DFT results

- MnOF2 in P21/c: r2SCAN+U average Mn vibrational frequency ωav 213 cm-1, average O vibrational frequency ωav 392 cm-1, average F vibrational frequency ωav 257 cm-1
- ZrCr2 in #63: DFT-r2SCAN average Zr vibrational frequency ωav 137 cm-1, average Cr vibrational frequency ωav 190 cm-1
- ScWN3 in #161: DFT-r2SCAN average Sc vibrational frequency ωav 240 cm-1, average W vibrational frequency ωav 172 cm-1, average N vibrational frequency ωav 520 cm-1
- magnesium monoxide in #72: DFT-r2SCAN average Mg vibrational frequency ωav 360 cm-1, average O vibrational frequency ωav 452 cm-1
- BaSn in #63: DFT-r2SCAN average Ba vibrational frequency ωav 74 cm-1, average Sn vibrational frequency ωav 92 cm-1
- BaCo3O6 in #12: r2SCAN+U average Ba vibrational frequency ωav 92 cm-1, average Co vibrational frequency ωav 354 cm-1, average O vibrational frequency ωav 500 cm-1
- mercury(II) sulfate in #31: DFT-r2SCAN average Hg vibrational frequency ωav 74 cm-1, average S vibrational frequency ωav 657 cm-1, average O vibrational frequency ωav 488 cm-1
- BaTb2PdO5 in P4/mbm: DFT-r2SCAN average Ba vibrational frequency ωav 100 cm-1, average Tb vibrational frequency ωav 139 cm-1, average Pd vibrational frequency ωav 215 cm-1, average O vibrational frequency ωav 384 cm-1
- Cu2B2Se3S in #5: DFT-r2SCAN average Cu vibrational frequency ωav 135 cm-1, average B vibrational frequency ωav 532 cm-1, average Se vibrational frequency ωav 191 cm-1, average S vibrational frequency ωav 321 cm-1
- chalcostibite copper antimony disulphide: r2SCAN+rVV10 average Cu vibrational frequency ωav 121 cm-1, average Sb vibrational frequency ωav 107 cm-1, average S vibrational frequency ωav 243 cm-1
- Cs3MnI5 in I4/mcm: r2SCAN+U+rVV10 average Cs vibrational frequency ωav 50 cm-1, average Mn vibrational frequency ωav 161 cm-1, average I vibrational frequency ωav 60 cm-1
- calcium hexaluminate in #186: DFT-r2SCAN average Ca vibrational frequency ωav 129 cm-1, average Al vibrational frequency ωav 445 cm-1, average O vibrational frequency ωav 527 cm-1
- Ag4HgGe2S7 in #9: DFT-r2SCAN average Ag vibrational frequency ωav 66 cm-1, average Hg vibrational frequency ωav 52 cm-1, average Ge vibrational frequency ωav 200 cm-1, average S vibrational frequency ωav 247 cm-1
- MgMn3Se4 in #31: r2SCAN+rVV10 average Mg vibrational frequency ωav 246 cm-1, average Mn vibrational frequency ωav 162 cm-1, average Se vibrational frequency ωav 140 cm-1
- monoclinic diarsenic triselenide in #14: r2SCAN+rVV10 average As vibrational frequency ωav 163 cm-1, average Se vibrational frequency ωav 135 cm-1
- LiUO3 in #161: r2SCAN+U average Li vibrational frequency ωav 347 cm-1, average U vibrational frequency ωav 147 cm-1, average O vibrational frequency ωav 358 cm-1
- La6PtO12 in #148: DFT-r2SCAN average La vibrational frequency ωav 135 cm-1, average Pt vibrational frequency ωav 187 cm-1, average O vibrational frequency ωav 354 cm-1
- Sr4NiO6 in R-3c: r2SCAN+U average Sr vibrational frequency ωav 150 cm-1, average Ni vibrational frequency ωav 324 cm-1, average O vibrational frequency ωav 378 cm-1
- NaCN2H in Pbcm: DFT-r2SCAN average Na vibrational frequency ωav 174 cm-1, average C vibrational frequency ωav 849 cm-1, average N vibrational frequency ωav 545 cm-1, average H vibrational frequency ωav 1565 cm-1
- Mg(AsF6)2 in P-1: r2SCAN+rVV10 average Mg vibrational frequency ωav 323 cm-1, average As vibrational frequency ωav 350 cm-1, average F vibrational frequency ωav 364 cm-1
- RbBe2F5 in #5: DFT-r2SCAN average Rb vibrational frequency ωav 75 cm-1, average Be vibrational frequency ωav 719 cm-1, average F vibrational frequency ωav 313 cm-1
- GdMoO4Cl in #12: DFT-r2SCAN average Gd vibrational frequency ωav 124 cm-1, average Mo vibrational frequency ωav 303 cm-1, average O vibrational frequency ωav 425 cm-1, average Cl vibrational frequency ωav 160 cm-1
- PdSnS in #198: DFT-r2SCAN average Pd vibrational frequency ωav 156 cm-1, average Sn vibrational frequency ωav 132 cm-1, average S vibrational frequency ωav 253 cm-1
- BaB5O7F3 in #36: DFT-r2SCAN average Ba vibrational frequency ωav 114 cm-1, average B vibrational frequency ωav 887 cm-1, average O vibrational frequency ωav 590 cm-1, average F vibrational frequency ωav 345 cm-1
- tantalum(V) fluoride in #12: r2SCAN+rVV10 average Ta vibrational frequency ωav 177 cm-1, average F vibrational frequency ωav 330 cm-1
- BaSrSn in Pnma: DFT-r2SCAN average Ba vibrational frequency ωav 76 cm-1, average Sr vibrational frequency ωav 79 cm-1, average Sn vibrational frequency ωav 84 cm-1
- Ag3GeSe2S2 in C2: DFT-r2SCAN average Ag vibrational frequency ωav 76 cm-1, average Ge vibrational frequency ωav 186 cm-1, average Se vibrational frequency ωav 141 cm-1, average S vibrational frequency ωav 241 cm-1
- Zn2AlO2N in #36: DFT-r2SCAN average Zn vibrational frequency ωav 183 cm-1, average Al vibrational frequency ωav 449 cm-1, average O vibrational frequency ωav 459 cm-1, average N vibrational frequency ωav 613 cm-1
- ZnIn2Se2S2 in #5: r2SCAN+rVV10 average Zn vibrational frequency ωav 144 cm-1, average In vibrational frequency ωav 126 cm-1, average Se vibrational frequency ωav 151 cm-1, average S vibrational frequency ωav 248 cm-1
- ordered Ga0.5Al0.5Bi in #160: r2SCAN+rVV10 average Ga vibrational frequency ωav 152 cm-1, average Al vibrational frequency ωav 261 cm-1, average Bi vibrational frequency ωav 83 cm-1
- zirconium monogermanide in #62: DFT-r2SCAN average Zr vibrational frequency ωav 172 cm-1, average Ge vibrational frequency ωav 183 cm-1
- AgCo2F6 in #2: r2SCAN+U average Ag vibrational frequency ωav 132 cm-1, average Co vibrational frequency ωav 221 cm-1, average F vibrational frequency ωav 264 cm-1